{"compound": "CdNaCsS2", "space_group": "I-4m2, #119", "method": "SCAN+rVV10", "reciprocal of the direction-averaged inverse hole effective mass [mₑ]": 0.819}
{"compound": "MoTiN2", "space_group": "Amm2, #38", "method": "r2SCAN+D3(BJ)+SOC", "enthalpy of formation [eV per atom]": -1.3}
{"compound": "rock-salt TaC", "space_group": "Fm-3m", "method": "HSE03+SOC", "computed bandgap energy [eV]": 0.0}
{"compound": "Ga3Mg6SiGe2", "space_group": "C2, #5", "method": "HSE", "enthalpy of formation [eV per atom]": -0.2}
{"compound": "SnAuLa", "space_group": "P63mc, #186", "system": "(0001) in-plane biaxial strain of +1%", "method": "GGA-PBEsol", "lowest zone-centre optic mode frequency (negative when imaginary) [cm^-1]": 57.29}
{"compound": "CdMg3Te4", "space_group": "P-43m, #215", "method": "LDA", "average ε_∞": 6.278, "zero-frequency electronic refractive index (directional average)": 2.506, "optical birefringence (extraordinary minus ordinary)": 0.000}
{"compound": "Rb2P3N3", "space_group": "Fmmm, #69", "method": "r²SCAN", "remark": "doubtful: two programs disagree under PBEsol", "excess enthalpy over a mechanical mixture of I4/mcm RbN3 and I4/mcm RbP3 [meV atom⁻¹]": 137.4}
{"compound": "TiSi3C4", "space_group": "P-4m2", "method": "PET-OMat-S (machine-learned potential)", "elastic tensor component C44 [GPa]": 54.64, "ν (Hill average)": 0.305, "polycrystalline longitudinal sound velocity [km s⁻¹]": 9.505, "S-wave velocity of the polycrystalline material [km s⁻¹]": 5.037, "elastic Debye temperature θ_D [K]": 749.3}
{"compound": "Hg6S2Te3Se", "space_group": "P1", "method": "r²SCAN", "highest Gamma-point phonon wavenumber of the calculated cell [cm^-1]": 243.6, "excess enthalpy over a mechanical mixture of Cc Hg3SSe2 and Cc Hg3STe2 [meV atom⁻¹]": 3.042}
{"compound": "YK2O6I", "space_group": "Fm-3m, #225", "system": "(001) biaxial strain, ε_∥ = +3%, ε_⊥ = 0", "method": "LDA", "E_strained − E_unstrained [meV atom⁻¹]": 23.60, "average in-plane normal stress (+ tensile, − compressive) [GPa]": 8.327}
{"compound": "In3S", "space_group": "R-3m, #166", "method": "r²SCAN", "density of electronic states g(E) within roughly 0.2 eV on either side of the Fermi level [states/eV per atom]": 0.318, "⟨v_F⟩ [10⁵ m/s]": 9.210, "orientationally averaged unscreened plasma frequency [eV]": 5.654, "intraband plasma energy for polarisation parallel to the c axis [eV]": 5.581, "orientation-averaged ρλ product [10⁻¹⁶ Ω m²]": 15.46, "ρλ figure of merit for basal-plane transport [10⁻¹⁶ Ω m²]": 15.69}
{"compound": "paramontroseite VO2", "space_group": "Pnma", "system": "+2.4% biaxial strain in the (010) plane", "method": "HSE12s", "remark": "doubtful", "computed bandgap energy [eV]": 1.9, "experimental value": "unstrained VO2 (monoclinic): band gap 0.6 eV (semiconducting phase, approximate value)"}
{"compound": "PuCl3", "space_group": "P63/m, #176", "system": "(0001) in-plane biaxial strain of +4.5%", "method": "PBEsol+SOC", "remark": "doubtful", "density of electronic states g(E) within roughly 0.2 eV on either side of the Fermi level [states/eV per atom]": 2.054}
{"compound": "ZrHf5O3", "space_group": "P31m, #157", "method": "r²SCAN", "lowest zone-centre optic mode frequency (negative when imaginary) [cm^-1]": 98.00}
{"compound": "La2Sr3O6", "space_group": "I4/mmm, #139", "method": "r²SCAN", "remark": "doubtful", "reciprocal of the direction-averaged inverse hole effective mass [mₑ]": 1.474}
{"compound": "PdAu2Zn2", "space_group": "R-3m", "system": "at 4.5 GPa", "method": "SevenNet-0 (machine-learned potential)", "remark": "without LO-TO splitting", "highest Γ-point phonon frequency [cm^-1]": 157}
{"compound": "Zn4Mg3Se7", "space_group": "R3m, #160", "method": "PET-OMat-S (machine-learned potential)", "elastic tensor component C44 [GPa]": 16.92, "ν (Hill average)": 0.318, "polycrystalline longitudinal sound velocity [km s⁻¹]": 4.299, "S-wave velocity of the polycrystalline material [km s⁻¹]": 2.222, "elastic Debye temperature θ_D [K]": 253.2}
{"compound": "Ca2Al2In", "space_group": "Immm", "method": "PET-MAD-S 1.6 (machine-learned potential)", "Voigt–Reuss–Hill shear modulus [GPa]": 23.46, "VRH-averaged elastic modulus E [GPa]": 59.57, "ν (Hill average)": 0.270, "polycrystalline longitudinal sound velocity [km s⁻¹]": 4.833, "S-wave velocity of the polycrystalline material [km s⁻¹]": 2.715, "elastic Debye temperature θ_D [K]": 303.7}
{"compound": "Sn3Ge8Pb", "space_group": "P3m1, #156", "system": "(11-20) biaxial strain, ε_∥ = -2.25%, ε_⊥ = 0", "method": "sX-LDA", "computed bandgap energy [eV]": 0.0}
{"compound": "TiLiNaF6", "space_group": "P312, #149", "method": "r²SCAN", "remark": "without LO-TO splitting", "highest Γ-point phonon frequency [cm^-1]": 603}
{"compound": "Rb3CsSb2F10", "space_group": "Amm2, #38", "method": "r2SCAN+SOC", "remark": "doubtful: it includes the strain energy of another functional's geometry", "enthalpy of formation [eV per atom]": -2.8}
{"compound": "MnCoNi4", "space_group": "Pmm2", "system": "at 20 GPa", "method": "HSE", "net magnetization [μB per atom]": 1.5}
{"compound": "Al2NiSc", "space_group": "P4/mmm, #123", "method": "LDA", "volume per atom [A^3/atom]": 15}
{"compound": "Zn4CaO5", "space_group": "C2/m, #12", "method": "DD-RSH-CAM", "computed E_g^dir [eV]": 4.557}